ZnBeTe2 [P-4m2]
functional: DFT (r2SCAN)
density: 5.36 g/cm³
energy above competing phases: 21 meV/atom
cohesive energy: 2.95 eV/atom

Sr2SnO4 [P42/ncm]
functional: DFT (r2SCAN)
density: 5.70 g/cm³
energy above competing phases: -11 meV/atom
cohesive energy: 5.22 eV/atom

Bi2Se2S [Pnma]
functional: DFT (r2SCAN)
density: 7.00 g/cm³
energy above competing phases: 15 meV/atom
cohesive energy: 2.93 eV/atom

PbPtSe3 [R-3]
functional: r2SCAN+rVV10
density: 8.22 g/cm³
energy above competing phases: 173 meV/atom
cohesive energy: 3.83 eV/atom

CaHgO2 [R-3m]
functional: r2SCAN+rVV10
density: 6.68 g/cm³
energy above competing phases: -90 meV/atom
cohesive energy: 4.12 eV/atom

PbTiO3 [P63mc]
functional: DFT (r2SCAN)
density: 6.46 g/cm³
energy above competing phases: 188 meV/atom
cohesive energy: 5.56 eV/atom
measured: PbTiO3 (tetragonal, P4mm): density 7.999 g/cm³ (single crystal)

Co4Si3O12 [I-42d]
functional: DFT (r2SCAN)
density: 4.84 g/cm³
energy above competing phases: 145 meV/atom
cohesive energy: 5.51 eV/atom

ZnTe (zinc telluride) [P4/nmm]
functional: r2SCAN+rVV10
density: 5.82 g/cm³
cohesive energy: 2.49 eV/atom
measured: ZnTe (F-43m): density 5.636 g/cm³ (300 K); ZnTe (ZnS type, F-43m): cohesive energy 109 kcal/mol (atomization enthalpy at 298 K, thermochemical cycle)

Sc6Co5Cu3Sn6 [P3m1]
functional: DFT (r2SCAN)
density: 6.83 g/cm³
energy above competing phases: 12 meV/atom
cohesive energy: 4.43 eV/atom
states at Fermi level: 0.36 per eV per atom

Sr3AuSi5 [P-62m]
functional: DFT (r2SCAN)
density: 4.78 g/cm³
energy above competing phases: 25 meV/atom
cohesive energy: 4.15 eV/atom
states at Fermi level: 0.30 per eV per atom

AgTiS2 [P63/mmc]
functional: DFT (PBEsol)
density: 4.99 g/cm³
energy above competing phases: 61 meV/atom
states at Fermi level: 0.39 per eV per atom

Fe9Al3S16 [P-4m2]
functional: DFT (r2SCAN)
density: 3.62 g/cm³
energy above competing phases: 60 meV/atom
cohesive energy: 4.26 eV/atom
states at Fermi level: 0.33 per eV per atom

Tl2BaSnTe4 [I-42m]
functional: r2SCAN+rVV10
density: 6.95 g/cm³
energy above competing phases: 0 meV/atom
cohesive energy: 3.32 eV/atom

MgCu4As2 [R-3m]
functional: DFT (r2SCAN)
density: 6.91 g/cm³
energy above competing phases: 62 meV/atom
cohesive energy: 3.42 eV/atom
states at Fermi level: 0.20 per eV per atom

CaPd3Se4 [Pm-3n]
functional: DFT (r2SCAN)
density: 6.56 g/cm³
energy above competing phases: 63 meV/atom
cohesive energy: 3.87 eV/atom
states at Fermi level: 0.06 per eV per atom

Ca2Te5Cl2 [Cmcm]
functional: rev-vdW-DF2
density: 4.99 g/cm³
energy above competing phases: 113 meV/atom
states at Fermi level: 0.26 per eV per atom

Zr4Nb4Ni [C2/m]
functional: DFT (r2SCAN)
density: 7.54 g/cm³
energy above competing phases: 29 meV/atom
cohesive energy: 5.98 eV/atom
states at Fermi level: 1.31 per eV per atom

LiCa4Ga6Al6 [Im-3m]
functional: DFT (r2SCAN)
density: 3.67 g/cm³
energy above competing phases: 138 meV/atom
cohesive energy: 3.14 eV/atom
states at Fermi level: 0.49 per eV per atom

Dy6UO12 [P2_1/c]
functional: DFT (r2SCAN)
density: 8.75 g/cm³
energy above competing phases: 47 meV/atom

MoRe [Pm-3m]
functional: DFT (r2SCAN)
density: 15.40 g/cm³
energy above competing phases: 91 meV/atom
cohesive energy: 6.51 eV/atom
states at Fermi level: 0.89 per eV per atom

WO3 (tungstia) [P2_1/c]
functional: r2SCAN+U
density: 7.27 g/cm³
energy above competing phases: -57 meV/atom
measured: WO3 (triclinic, P-1): density 7.16 g/cm³

Sr2Pb [Cmce]
functional: DFT (r2SCAN)
density: 5.51 g/cm³
energy above competing phases: 24 meV/atom
cohesive energy: 2.83 eV/atom
states at Fermi level: 0.01 per eV per atom

Sc3Ti4Ge2N10 [P-1]
functional: DFT (r2SCAN)
density: 4.93 g/cm³
energy above competing phases: 265 meV/atom
cohesive energy: 5.85 eV/atom
states at Fermi level: 0.28 per eV per atom

NF3 [P63mc]
functional: r2SCAN+rVV10
density: 2.18 g/cm³
energy above competing phases: -488 meV/atom
cohesive energy: 2.43 eV/atom

Sn4Sb [C2/m]
functional: DFT (r2SCAN)
density: 6.89 g/cm³
energy above competing phases: 114 meV/atom
cohesive energy: 3.01 eV/atom
states at Fermi level: 0.52 per eV per atom

TmZrPtAgSn2 [R3m]
functional: r2SCAN+rVV10
density: 9.83 g/cm³

CaRe4Si2 [P42/mnm]
functional: DFT (r2SCAN)
density: 12.52 g/cm³
energy above competing phases: -68 meV/atom
cohesive energy: 6.29 eV/atom
states at Fermi level: 0.29 per eV per atom

Be2PoTe [I-42d]
functional: r2SCAN+rVV10
density: 6.23 g/cm³
energy above competing phases: 2 meV/atom
cohesive energy: 3.47 eV/atom

MgZr2S4 [Fd-3m]
functional: DFT (r2SCAN)
density: 3.68 g/cm³
energy above competing phases: 87 meV/atom
cohesive energy: 5.28 eV/atom
states at Fermi level: 0.53 per eV per atom

Pb2MnO4 [P4_2/mbc]
functional: DFT (r2SCAN)
density: 8.22 g/cm³
energy above competing phases: 36 meV/atom
cohesive energy: 4.47 eV/atom

CsW(O2)F5 [C2]
functional: r2SCAN+rVV10
density: 4.88 g/cm³
energy above competing phases: 96 meV/atom
cohesive energy: 4.71 eV/atom

CdZnInOF5 [Pna2_1]
functional: r2SCAN+rVV10
density: 5.85 g/cm³
energy above competing phases: 53 meV/atom
cohesive energy: 3.89 eV/atom